Computed values

r2SCAN run on WNiP (111) surface [Pnma], NM calculation finished: specific surface energy = 1.39 J m-2
r2SCAN run on BaCu [Pnma], (101) surface finished: specific surface energy = 0.44 J m-2